First-principles data

diamond cubic Si in Fd-3m, C on Si's site next to interstitial N, charge -1, atom: N with 2 Si at 1.63 to 1.65 Å, part of the defect by HSE06 ΔSCF on r²SCAN geometries (remark: such values missed their lab check; one k-point can split like atoms by about 0.3 eV) → N 1s BE shift referenced to the nitrogen-on-silicon defect with charge -1 -2.42 eV
the reaction NH2* + O* → NH* + OH* on Al-terminated γ-TiAl(110) by harmonic transition-state theory on r²SCAN+rVV10//rev-vdW-DF2 (remark: the same calculation in rev-vdW-DF2 missed its lab check on barriers; the saddle has no imaginary mode on a rigid slab; the slab's lower magnetic state isn't used) → log10 of the reverse rate coefficient in s⁻¹ per surface site at 300 °C, for unit coverages of the reacting species 9.7
Si + Te system (two neutral atoms in free space), most stable electronic state found, plus sign indicates excess positive charge on the Te side by scalar-relativistic r²SCAN → dipole moment at R = 1.2 Å 2.29 D, dipole moment at R = 1.3 Å 1.95 D, dipole moment at R = 1.4 Å 1.70 D, dipole moment at R = 1.5 Å 1.51 D, dipole moment at R = 1.6 Å 1.33 D, dipole moment at R = 1.8 Å 0.88 D
glassy AlOF, reaction Al* + 3 F* + HCl(g) → Al vacancy + AlF2Cl(g) + HF(g) at a top Al atom (originally bonded to 4 F and 2 O), reconstructed surface, 1.39 nm² cell by RPBE//r²SCAN+rVV10 (remark: r2SCAN+rVV10 missed its lab check on which materials etch; one site of one small amorphous model) → ΔE_rxn per atom removed (overall reaction) 3.24 eV
zincite (zinc oxide), complex formed by a Ga dopant on a Zn site and a Zn vacancy defect, charge 0, spin 1/2, about C1 symmetry, nucleus: Zn with 4 O at 1.97 to 1.98 Å, 3.55 Å from the atom with the most spin by r²SCAN on HSE06 geometries → C_Q(⁶⁷Zn) -0.59 MHz, Voronoi spin population of the atom 0.001 electrons
TiSi2 in Fddd, N migration by the interstitial mechanism, with a the shortest axis and c the longest, in the fastest direction, along [010], under 1 bar of N2, as if the solution stayed dilute and no compound formed by r²SCAN + harmonic transition-state theory (remark: not checked against measurements) → log₁₀[Φ/(atoms m⁻¹ s⁻¹)] at 100 °C -3.4, log₁₀[Φ/(atoms m⁻¹ s⁻¹)] at 400 °C 6.1, log₁₀[Φ/(atoms m⁻¹ s⁻¹)] at 800 °C 10.6
the reaction SiCl3* → SiCl2* + Cl* on Co(0001) by harmonic transition-state theory on rev-vdW-DF2 (remark: this method missed its lab check on barriers) → log10(k_f/s⁻¹) at 200 °C 11.7, log10(k_f/s⁻¹) at 300 °C 11.9, log10(k_f/s⁻¹) at 400 °C 12.0, log10 of the reverse rate coefficient in s⁻¹ per surface site at 300 °C, for unit coverages of the reacting species 6.5
a shorted capacitor of wurtzite Al0.67Sc0.33N (0001) between Al(111) electrodes, 8 cation planes thick, ordered alloy with zigzag chains of the rarer cation, fcc Al strained to fit the film, abrupt single-domain model, with 2/3 N added for each outermost cation at its top interface by PBEsol on r²SCAN+rVV10 geometries (remark: not checked against measurements; an electrode reconstructed) → ΔΦ_Bn (mean of top and bottom interfaces, up minus down polarization) -0.03 eV, ΔE (P_up state minus P_down state) -0.16 J/m²